- MoPd6Cu [P4/mmm]: DFT-r2SCAN real dielectric function ε1(633 nm) -17, imaginary dielectric function ε2(633 nm) 42
- SnGa4Pd3Sr2 [P-4m2, tetragonal]: DFT-r2SCAN real dielectric function ε1(633 nm) -7.2, imaginary dielectric function ε2(633 nm) 15
- AlAg3Mg2 [Cmmm, orthorhombic]: DFT-r2SCAN real dielectric function ε1(633 nm) -6.4, imaginary dielectric function ε2(633 nm) 26
- Pd4TiZr5 [P4/mmm, tetragonal]: DFT-r2SCAN real dielectric function ε1(633 nm) -9.2, imaginary dielectric function ε2(633 nm) 14